Calculated properties

[GGA-PBEsol] cubic antiperovskite K₃OI, at 4 GPa: electron band mass = 0.31 m_e
[PET-OMAD-S (machine-learned potential)] Rh₃Pt [P6̄m2] (remark: without LO-TO splitting): ω_max(Γ) = 245 cm⁻¹
[GGA-PBEsol] SrAs2O6 [P-31m]: lowest zone-centre optic mode frequency (negative when imaginary) = 127.4 cm⁻¹, Tr(κL)/3 at 300 K = 11.84 W/(m·K), phonon thermal conductivity κph in the plane normal to c at 300 K = 14.74 W/(m·K), κL,c(300 K) = 6.022 W/(m·K), direction-averaged lattice contribution to the thermal conductivity at 300 K with every element isotopically pure = 11.88 W/(m·K)
[GGA-PBEsol] HgTe [F-43m]: bulk modulus K = 42 GPa [measured: bulk modulus = 45.5 GPa]
[GGA-PBEsol] ordered Sc₀.₂₅Ga₀.₂₅Al₀.₅N [R3m]: atomic volume = 9.3 A^3/atom
[WC] zinc-blende ZnSe [F-43m], -2% uniaxial strain along [001]: direction-averaged hole mass mh (harmonic mean) = 0.207 m_e, total energy per atom referenced to zero strain = 1.547 meV atom⁻¹, σ_uniaxial (tensile > 0) = -1.008 GPa [measured: unstrained ZnSe (F-43m): hole mass = 0.6 m_e (density-of-states)]
[GGA-PBE] GaAlN2 [R3m]: atomic volume = 11.4 A^3/atom
[GGA-PBEsol] AgSn₃ [I4/mmm]: ΔEf = 0.06 eV per atom